With LDA, we obtain for TaVC2 [P-6m2] (+1% uniaxial strain along [0001]) (remark: doubtful) a mean Fermi velocity of 3.793 10⁵ m/s.
Calculations on hexagonal ordered Hf0.5Zr0.5N [#187] with r2SCAN (remark: doubtful) yield a mean Fermi velocity of 5.910 10⁵ m/s.
With r2SCAN, we obtain for cubic Li2AgPd [#225] (remark: doubtful) a mean Fermi velocity of 9.501 10⁵ m/s.
With LDA, we obtain for body-centered tetragonal indium metal (remark: doubtful) a mean Fermi velocity of 14.62 10⁵ m/s.
With r2SCAN, we obtain for tetragonal PtGeSeTe [#123] a mean Fermi velocity of 10.17 10⁵ m/s.
With LDA, we obtain for monoclinic NiCu [#12] (+2.4% uniaxial strain along [010]) a mean Fermi velocity of 2.334 10⁵ m/s, an energy relative to the unstrained cell of 3.477 meV/atom and a uniaxial stress, positive in tension of 4.400 GPa.
Calculations on cubic Au3Cd [#221] with PBE (remark: doubtful) yield a mean Fermi velocity of 11.29 10⁵ m/s.
Calculations on monoclinic AuIn3 [#12] (-0.75% biaxial strain in the (001) plane) with PBEsol (remark: doubtful) yield a mean Fermi velocity of 9.620 10⁵ m/s and an energy relative to the unstrained cell of 0.532 meV/atom.